DFT results

According to DFT-r2SCAN, Pb$_7$Sn$_3$ (C2/m) (+2% isotropic strain within the (001) plane) (remark: doubtful) has an E$_{strain}$ of 5.681 meV per atom.